Calculations on the gas-phase reaction HCl + Si(CH3)(OSiH3)3 → CH4 + SiCl(OSiH3)3 (second reactant: a molecular model of a methyl; surface modeled: a low-k organosilicate) with r²SCAN-D4//ωB97X-D3(BJ) (remark: not checked against measurements) yield an enthalpy of the singlet transition state relative to the separated reactants at 298 K of 140.7 kJ/mol.
With DFT (r2SCAN), we obtain for a Ga atom (bonded to 4 O; 3.94 Å from the defect) at an O vacancy holding one H (charge +1; as H on metal; the missing O was bonded to 1 Ga and 3 Zn; nearest metals Ga at 1.9 Å, Zn at 2.1 Å, Zn at 2.7 Å, Zn at 3.3 Å and Zn at 3.4 Å) in low-density amorphous structure of InGaZnO$_{4}$ at 5.53 grams per cubic centimetre (remark: not checked against measurements; a learned potential made the glass; without the cell's charged background, about 0.2 eV higher per unit of positive charge; with the core hole its sign may differ) an initial-state gallium 1s core-electron binding energy minus its mean value in the film without defects of 0.35 eV and an initial-state gallium 1s core-electron binding energy minus that of the same atom without the defect of 0.01 eV.
Calculations on one Ni atom on free-standing nanoporous graphene with a pore made by removing one carbon hexagon, its 6 rim atoms replaced by O (relaxed adsorption geometry) with r²SCAN+rVV10 yield a Bader partial charge of nickel of 0.29 e, an atomic moment of nickel by Hirshfeld analysis of 0.00 μB, a total spin magnetic moment of 0 μB and a r$_{min}$(Ni–C) of 1.87 Å.
Calculations on the reaction [C4H9S]* + HfCp2Cl2 → Cl* + [C4H9S]Hf(C5H5)2Cl (HfCp2Cl2 = dichlorobis(cyclopentadienyl)hafnium) at a full inhibitor layer of butanethiol (bound by BuSH + OH* → C4H9S* + H2O; 3.3 per nm²) on amorphous HfO2 with 6.7 OH per nm² (1.19 nm² cell, gas at 10 Pa) with transition-state theory on rev-vdW-DF2//r²SCAN+rVV10 (remark: not checked against measurements; an unconfirmed saddle; one patch of a glass that a learned potential made; the separated products may be too high; with estimated vibrations) yield a common logarithm of the net per-site reaction rate in s⁻¹ at 150 °C, competition from other reactions ignored of -7.1, a common logarithm of the net per-site reaction rate in s⁻¹ at 250 °C, competition from other reactions ignored of -6.2 and a common logarithm of the net per-site reaction rate in s⁻¹ at 350 °C, competition from other reactions ignored of -5.6.
Calculations on the bromine–antimony neutral-atom pair in isolation (energy: CM frame, scattering: classical, potential: repulsive part, state: lowest found) with scalar-relativistic ωB97M-V (remark: not checked against measurements) yield a transport cross-section σ$_{tr}$ at E = 100 eV of 5.12 Å², a transport cross-section σ$_{tr}$ at E = 300 eV of 3.19 Å², a transport cross-section σ$_{tr}$ at E = 1000 eV of 1.77 Å² and a transport cross-section σ$_{tr}$ at E = 3000 eV of 0.924 Å².
Calculations on gas-phase GeFCl$_{3}$ fragmenting into GeFCl$_{2}$ and atomic chlorine with PBE0-D3(BJ)//ωB97X-D3(BJ) (remark: not checked against measurements) yield a bond strength (BDE, 0 K) of 3.79 eV.
Calculations on SiH$_{2}$Br$_{2}$ adsorbed on the TiSi$_{2}$ (131) facet terminated by silicon and titanium (C54 structure, a axis shortest, c axis longest) with RPBE//rev-vdW-DF2 (remark: the same calculation in rev-vdW-DF2 missed its lab check; an adsorbate has partly split; some starts fell apart, so it may be short-lived) yield an energy of adsorption (negative = exothermic) of -0.79 eV and a formation energy E$_{f}$ with respect to gaseous HBr, SiH$_{4}$ and H$_{2}$ of -2.18 eV.
With harmonic transition-state theory on r²SCAN+rVV10//rev-vdW-DF2, we obtain for the reaction Rh(MeCp)(chd)* + O* → Rh(cyclo[C(CH2)CHCHCHCH])(chd)* + OH* on Rh(111) (chd: 1,3-cyclohexadiene) (remark: the same calculation in rev-vdW-DF2 missed its lab check on barriers; the slab's lower magnetic state isn't used) a log10 of the forward rate coefficient in s⁻¹ per surface site at 200 °C, for unit coverages of the reactants of 2.1, a log10 of the forward rate coefficient in s⁻¹ per surface site at 300 °C, for unit coverages of the reactants of 3.9, a log10 of the forward rate coefficient in s⁻¹ per surface site at 400 °C, for unit coverages of the reactants of 5.2 and a log10 k$_{b}$ (s⁻¹ per site, unit coverages) at 300 °C of -14.6.